DFT results

| Crystal | Symmetry | Method | Formation energy from the elements [eV/atom] | measured |
|---|---|---|---|---|
| cubic Sr6Ga7O16 | I-43d | r²SCAN | -2.52 | - |
| In2O3 | Pbcn | r²SCAN+rVV10 | -1.88 | In2O3 (Ia-3): formation enthalpy = -907.1 kJ/mol (298 K) |
| monoclinic Sr2ZnO3 | C2/c | r²SCAN | -2.54 | - |
| orthorhombic Dy3Co2In2 | Cmmm | r²SCAN | -0.43 | - |
| rhombohedral KCu4Sb2 | R-3m | r²SCAN | -0.17 | - |
| orthorhombic Sc3ZrN4 | Cmmm | r²SCAN | -2.16 | - |
| hexagonal Cd(SH)Cl | P6_3mc | r²SCAN+rVV10 | -0.77 | - |
| hexagonal Zr5CSb3 | P6_3/mcm | r²SCAN | -0.88 | - |
| monoclinic Li4Cr5Ti3O16 | Cm | r²SCAN+U | -2.64 | - |
| LiNi2Se2 | P-3m1 | r²SCAN | -0.53 | - |
| orthorhombic Rb3I2Br | Immm | r²SCAN+rVV10 | -1.79 | - |
| hexagonal Ti3C2Bi | P6_3/mmc | r²SCAN | -0.73 | - |
| monoclinic ordered Mg0.4375Hg0.5Cd0.0625O | C2/m | B3LYP | -1.49 | - |
| monoclinic Dy3Er2S6 | C2/m | r²SCAN | -2.37 | - |
| cubic Ba6CeO8 | Fm-3m | r²SCAN+rVV10 | -3.02 | - |
| MgZn3Se4 | I-42m | r²SCANh | -1.05 | - |